Calculated properties

Q: What does PBE give for ordered Sb2Se0.5STe1.5 (Cm, #8)?
A: The atomic volume is 31 A^3/atom.